DFT results

Q: What does r2SCAN+rVV10 with HSE06 band edges give for a missing rubidium atom (V_Rb) in rubidium cadmium chloride (RbCdCl3) (Pnma, No. 62) (remark: further charges may be stable)?
A: The unpaired electrons (charge 0) is 1 and the unpaired electrons (charge -1) is 0.00.

Task: estimate the r2SCAN with HSE06 band edges result for interstitial Ga in delafossite CuGaO2 (R-3m) (remark: further charges may be stable).
Answer: unpaired electrons (charge +3) 0.00, unpaired electrons (charge +2) 1 and unpaired electrons (charge +1) 0.00

Task: estimate the r2SCAN with HSE06 band edges result for a missing oxygen atom (V_O) in ZnMo2O7 (P2_1, No. 4) (2a (0.25, 0.79, 0.41)) (remark: From another starting structure this defect rearranged the whole cell, so a lower form exists, its energies are upper limits, and its levels may be wrong).
Answer: unpaired electrons (charge +2) 0.00, unpaired electrons (charge +1) 1 and unpaired electrons (charge 0) 0.00

Task: estimate the r2SCAN+rVV10 with HSE06 band edges result for a tellurium interstitial (Te_i) in HgCd2Te3 (Cmc2_1, No. 36).
Answer: unpaired electrons (charge +2) 0.00, unpaired electrons (charge +1) 1 and unpaired electrons (charge 0) 0.00

Task: estimate the r2SCAN with HSE06 band edges result for a missing antimony atom (V_Sb) in half-Heusler YNiSb.
Answer: unpaired electrons (charge +1) 0.00 and unpaired electrons (charge 0) 1

Q: What does r2SCAN+rVV10 with HSE06 band edges give for zirconium replacing yttrium (Zr_Y) in YBiSe3 (P2_1/m, No. 11)?
A: The unpaired electrons (charge +1) is 0.00 and the unpaired electrons (charge 0) is 1.

Q: What does r2SCAN with HSE06 band edges give for N on Sn's site in Ta2FePtSn2 (I-42d) (remark: further charges may be stable)?
A: The unpaired electrons (charge +1) is 2, the unpaired electrons (charge -1) is 2 and the unpaired electrons (charge -3) is 0.00.

Task: estimate the r2SCAN with HSE06 band edges result for fluorine replacing oxygen (F_O) in lithium ditungstate (Li2W2O7) (P-1, No. 2) (site multiplicity 2, Wyckoff letter i, coordinates 0.08, 0.71, 0.87).
Answer: unpaired electrons (charge +1) 0.00 and unpaired electrons (charge 0) 1

Q: What does r2SCAN+rVV10 with HSE06 band edges give for N on S's site in GaS (P-6m2) (site 2i at 2/3 1/3 0.15)?
A: The unpaired electrons (charge 0) is 1 and the unpaired electrons (charge -1) is 0.00.

Q: What does r2SCAN with HSE06 band edges give for titanium replacing tantalum (Ti_Ta) in aluminum tantalate (AlTaO4) (I4_1md, No. 109) (remark: further charges may be stable)?
A: The unpaired electrons (charge 0) is 1, the unpaired electrons (charge -1) is 0.00 and the unpaired electrons (charge -2) is 1.

Task: estimate the r2SCAN with HSE06 band edges result for a missing oxygen atom (V_O) in monazite-type strontium selenate (4e Wyckoff site, (x, y, z) = (0.41, 0.22, 0.12)) (remark: further charges may be stable).
Answer: unpaired electrons (charge +2) 0.00, unpaired electrons (charge +1) 1 and unpaired electrons (charge 0) 0.00

Q: What does r2SCAN with HSE06 band edges give for silicon replacing aluminum (Si_Al) in krieselite (Al2GeO4F2)?
A: The unpaired electrons (charge +1) is 0.00, the unpaired electrons (charge 0) is 1 and the unpaired electrons (charge -1) is 0.00.

Task: estimate the r2SCAN+rVV10 with HSE06 band edges result for hydrogen in an interstitial position (H_i) in Au2O(SeO3)2 (Pba2, No. 32).
Answer: unpaired electrons (charge +1) 0.00, unpaired electrons (charge 0) 1 and unpaired electrons (charge -1) 2

Task: estimate the r2SCAN with HSE06 band edges result for Ni on Zn's site in HgZnS2 (Pmn21) (remark: further charges may be stable).
Answer: unpaired electrons (charge +1) 3 and unpaired electrons (charge 0) 2

Task: estimate the r2SCAN with HSE06 band edges result for nitrogen replacing oxygen (N_O) in Ti3W(PO4)6 (R3, No. 146) (9b position, fractional coordinates 0.18, 0.72, 0.83).
Answer: unpaired electrons (charge +1) 2, unpaired electrons (charge 0) 1 and unpaired electrons (charge -1) 0.00

Task: estimate the r2SCAN+rVV10 with HSE06 band edges result for Ga on Ge's site in GeS2 (P42/nmc) (remark: further charges may be stable).
Answer: unpaired electrons (charge 0) 1 and unpaired electrons (charge -1) 0.00

Task: estimate the r2SCAN with HSE06 band edges result for lanthanum replacing mercury (La_Hg) in HgBeSe2 (I-42d, No. 122) (remark: further charges may be stable).
Answer: unpaired electrons (charge +1) 0.00 and unpaired electrons (charge 0) 1

Q: What does r2SCAN+rVV10 with HSE06 band edges give for oxygen replacing chlorine (O_Cl) in orthorhombic CsAgCl2 (crystallographic site 4c, frac. coords. [0, 0.72, 0.25]) (remark: further charges may be stable)?
A: The unpaired electrons (charge 0) is 1 and the unpaired electrons (charge -1) is 0.00.

Q: What does r2SCAN with HSE06 band edges give for Si on Sn's site in SrSnSi3O9 (P-6c2)?
A: The unpaired electrons (charge +1) is 1 and the unpaired electrons (charge 0) is 0.00.

Q: What does r2SCAN with HSE06 band edges give for chromium replacing zinc (Cr_Zn) in CdZn4O5 (I-4m2, No. 119) (4e Wyckoff site, (x, y, z) = (0, 0, 0.39)) (remark: further charges may be stable)?
A: The unpaired electrons (charge +3) is 1 and the unpaired electrons (charge +2) is 2.

Q: What does r2SCAN with HSE06 band edges give for an oxygen interstitial (O_i) in LaTa3O9 (Pnma, No. 62)?
A: The unpaired electrons (charge +2) is 0.00, the unpaired electrons (charge +1) is 1, the unpaired electrons (charge 0) is 0.00 and the unpaired electrons (charge -2) is 0.00.

Task: estimate the r2SCAN with HSE06 band edges result for chlorine replacing oxygen (Cl_O) in scheelite-type barium molybdate.
Answer: unpaired electrons (charge +1) 0.00 and unpaired electrons (charge 0) 1

Q: What does r2SCAN with HSE06 band edges give for K vacancy in K3Ge(OH)S3·H2O (P-1) (site 2i at 0.25 0.74 0.44) (remark: further charges may be stable)?
A: The unpaired electrons (charge 0) is 1 and the unpaired electrons (charge -1) is 0.00.

Task: estimate the r2SCAN+rVV10 with HSE06 band edges result for a germanium antisite on the selenium site (Ge_Se) in β-germanium diselenide (P2_1/c, No. 14) (4e Wyckoff site, (x, y, z) = (0.17, 0.02, 0.19)).
Answer: unpaired electrons (charge +2) 0.00, unpaired electrons (charge 0) 0.00, unpaired electrons (charge -1) 1 and unpaired electrons (charge -2) 0.00